Computed values

We ran PET-MAD-S 1.6 (machine-learned potential) on SrPt3Si2 (P6/mmm) (on the lattice of SrPt3Ga2) and found that its lowest zone-centre optic mode frequency (negative when imaginary) is -27.00 cm^-1.
We ran PBEsol on Sr2AgO4 (I4/mmm, #139) and found that its lowest zone-centre optic mode frequency (negative when imaginary) is 86.37 cm^-1.
When Be3PbS3Se (P3m1, #156) is calculated with BLYP+U, the lowest zone-centre optic mode frequency (negative when imaginary) is 20.56 cm^-1.
We ran PET-OMat-S+D3(BJ) (machine-learned potential) on GaAsSSe3 (P1, #1) and found that its lowest zone-centre optic mode frequency (negative when imaginary) is 50.12 cm^-1.
When BaCu3O4 (Cmmm, #65) is calculated with r²SCAN, the lowest zone-centre optic mode frequency (negative when imaginary) is 110.6 cm^-1.
We ran PET-MAD-S 1.6 (machine-learned potential) on Rb2Cu2HfS4 (C222) and found that its lowest zone-centre optic mode frequency (negative when imaginary) is 50.60 cm^-1.
When KCaBiI6 (P312) is calculated with MACE-MPA-0 (machine-learned potential), the lowest zone-centre optic mode frequency (negative when imaginary) is 20.76 cm^-1.
When AgCuSb (F-43m, #216) ((001)-plane biaxial strain: -4.5%) is calculated with r²SCAN, the lowest zone-centre optic mode frequency (negative when imaginary) is 77.88 cm^-1.
When MgYCuP2 (P3m1, #156) is calculated with PBEsol, the lowest zone-centre optic mode frequency (negative when imaginary) is 100.8 cm^-1, the lattice thermal conductivity at 300 K, averaged over x, y and z is 2.627 W/(m·K), the in-plane (⊥ c) lattice thermal conductivity at 300 K is 3.230 W/(m·K), the c-axis component of the lattice thermal conductivity tensor at 300 K is 1.422 W/(m·K) and the κl,avg (300 K, no isotope scattering) is 2.647 W/(m·K).
We ran LDA on cesium hexafluorobromate (R-3m, #166) ((11-20)-plane biaxial strain: +2.25%) and found that its lowest zone-centre optic mode frequency (negative when imaginary) is 33.64 cm^-1.
We ran PET-OMat-S (machine-learned potential) on BeHg2Zn2Te5 (R3m, #160) and found that its lowest zone-centre optic mode frequency (negative when imaginary) is 18.05 cm^-1.
When HfZrRu2Sb2 (P-4m2) (+2.4% uniaxial strain along [110], other dimensions held) is calculated with MACE-MPA-0 (machine-learned potential), the lowest zone-centre optic mode frequency (negative when imaginary) is 91.40 cm^-1.